crystal & symmetry & case & theory & mean density of states in a window of roughly ±0.4 eV centred on E_F [states/eV per atom] \\
\hline
Zr2NbRh & P4/mmm & Ni substituting for Rh, 1 in 8 & PBEsol & 0.967 \\